{"compound": "splitting of RhCl(PF3)2* into co-products RhCl(PF3)* and PF3* on the (111) face of rhodium", "method": "harmonic transition-state theory on RPBE//rev-vdW-DF2", "remark": "it probably has a faster way to split", "log10 of the forward rate constant in s⁻¹ at 200 °C": 12.3, "log10 of the forward rate constant in s⁻¹ at 300 °C": 12.5, "log10 of the forward rate constant in s⁻¹ at 400 °C": 12.6, "log10 of the backward rate constant in site⁻¹ s⁻¹ at 300 °C and unit coverages": 8.3, "log10 of the probability of reaction per surface impingement from the gas at 300 °C": 0.0}
{"compound": "reaction Ru(C2H5)Cp(CO)2* → RuCp(CO)2* + C2H5* on Ru(10-15)", "method": "harmonic transition-state theory on r2SCAN+rVV10//rev-vdW-DF2", "remark": "the same calculation in rev-vdW-DF2 missed its lab check on barriers", "log10 of the forward rate constant in s⁻¹ at 200 °C": 1.6, "log10 of the forward rate constant in s⁻¹ at 300 °C": 3.7, "log10 of the forward rate constant in s⁻¹ at 400 °C": 5.2, "log10 of the backward rate constant in site⁻¹ s⁻¹ at 300 °C and unit coverages": -15.1, "log10 of the probability of reaction per surface impingement from the gas at 300 °C": 0.0}
{"compound": "surface reaction CH3N(CH2)CH3_ads → CH3N(CH2)CH2_ads + H_ads on single-crystal Mo(110)", "method": "harmonic transition-state theory on RPBE//rev-vdW-DF2", "log10 of the forward rate constant in s⁻¹ at 200 °C": 6.4, "log10 of the forward rate constant in s⁻¹ at 300 °C": 7.5, "log10 of the forward rate constant in s⁻¹ at 400 °C": 8.3, "log10 of the backward rate constant in site⁻¹ s⁻¹ at 300 °C and unit coverages": 3.4}
{"compound": "the reaction CCH2CHCCCH2CHC* → CCHCH2CCCHCHC* + H* on Ir(111)", "method": "harmonic transition-state theory on RPBE//rev-vdW-DF2", "log10 of the forward rate constant in s⁻¹ at 200 °C": 4.9, "log10 of the forward rate constant in s⁻¹ at 300 °C": 6.4, "log10 of the forward rate constant in s⁻¹ at 400 °C": 7.5, "log10 of the backward rate constant in site⁻¹ s⁻¹ at 300 °C and unit coverages": 2.7}
{"compound": "elementary step *MoO2Cl2 → *MoO2Cl + *Cl on tetragonal-phase MoSi2(110) with mixed Mo/Si termination", "method": "harmonic transition-state theory on rev-vdW-DF2", "remark": "this method missed its lab check on barriers; it probably has a faster way to split", "log10 of the forward rate constant in s⁻¹ at 200 °C": 10.2, "log10 of the forward rate constant in s⁻¹ at 300 °C": 10.8, "log10 of the forward rate constant in s⁻¹ at 400 °C": 11.1, "log10 of the backward rate constant in site⁻¹ s⁻¹ at 300 °C and unit coverages": 10.1, "log10 of the probability of reaction per surface impingement from the gas at 300 °C": 0.0}
{"compound": "CH3NCH(a) → CH3(a) + HCN(a), Ti5Si3(0001), Si/Ti termination", "method": "harmonic transition-state theory on r2SCAN+rVV10//rev-vdW-DF2", "remark": "the same calculation in rev-vdW-DF2 missed its lab check on barriers; run without spin, with rev-vdW-DF2's change with spin added; the program warned about an electronic state", "log10 of the forward rate constant in s⁻¹ at 200 °C": 2.0, "log10 of the forward rate constant in s⁻¹ at 300 °C": 4.1, "log10 of the forward rate constant in s⁻¹ at 400 °C": 5.6, "log10 of the backward rate constant in site⁻¹ s⁻¹ at 300 °C and unit coverages": -13.3}
{"compound": "surface decomposition of CH3CCH2* to CH3CCH* + H* on the Si termination of TiSi2(111) in the C54 phase", "method": "harmonic transition-state theory on optB88-vdW//rev-vdW-DF2", "remark": "the same calculation in rev-vdW-DF2 missed its lab check on barriers", "log10 of the forward rate constant in s⁻¹ at 200 °C": 7.5, "log10 of the forward rate constant in s⁻¹ at 300 °C": 8.5, "log10 of the forward rate constant in s⁻¹ at 400 °C": 9.2, "log10 of the backward rate constant in site⁻¹ s⁻¹ at 300 °C and unit coverages": 6.7}